Computed values

Compound & Space group & System & Method & Remark & Lattice thermal conductivity κ_L at 300 K for a boundary mean free path of 20 nm [W/m-K] & Lattice thermal conductivity κ_L at 300 K for a boundary mean free path of 100 nm [W/m-K] & Lattice thermal conductivity κ_L at 300 K for a boundary mean free path of 1000 nm [W/m-K] \\
\hline
4H-silicon carbide & P6₃mc, hexagonal & Sc substituting for C, 4H polytype, hexagonal C site, charge state +1, Sc relaxed off-center, resembling a vacancy-interstitial pair, free-carrier scattering neglected, defect concentration 1×10²⁰ cm⁻³, directionally averaged & HSE06 (partly with r²SCAN force constants) + T-matrix and Boltzmann transport & the same calculation in r2SCAN missed its lab check on dopants that give free carriers; the defect's scattering is probably a little low; from a small supercell, whose images affect the defect strongly & 20.8 & 39.9 & 77.1 \\